formula & functional & remark & thermochemical threshold at 0 K [eV] \\
\hline
the gas-phase dissociative electron attachment e⁻ + Ti(vinyl)(OMe)3 → Ti(vinyl)(OMe)2 + OCH3⁻ & ωB97M-V//ωB97X-D3(BJ) & not checked against measurements & 2.64 \\
gas-phase ion-pair formation e⁻ + IrMeCl3 → IrCl3⁻ + CH3⁺ + e⁻ & ωB97M-V//ωB97X-D3(BJ) & not checked against measurements; a ground state's spin is unsure & 8.42 \\